Calculated properties

NaFe(PO4)F (C2/c)
functional: HSE06
computed band gap: 3.67 eV

CaIr2B2 (Fddd)
functional: r2SCAN
computed band gap: 0.00 eV

Ag2GaAsSe4 (I-4)
functional: HSE06
computed band gap: 1.44 eV

BaGaSbO5 (C2/c)
functional: HSE06
computed band gap: 3.72 eV

MgRh4In3 (I4/mmm)
functional: r2SCAN
computed band gap: 0.00 eV

Ba2GaZrTe5 (Cmc2_1)
functional: HSE06
computed band gap: 0.00 eV

NaBrF4 (I4/mcm)
functional: HSE06
computed band gap: 4.85 eV

Rb2CuAsCl6 (Fm-3m)
functional: HSE06
computed band gap: 1.46 eV

RbMnPS4 (I4/mcm)
functional: r2SCAN+rVV10
computed band gap: 1.28 eV

TlNiTcF6 (Imma)
functional: HSE06
computed band gap: 2.60 eV

triclinic Sn2P2O7
functional: HSE06
computed band gap: 4.44 eV

Sr5Pb3ZnO12 (P-62m)
functional: r2SCAN
computed band gap: 1.75 eV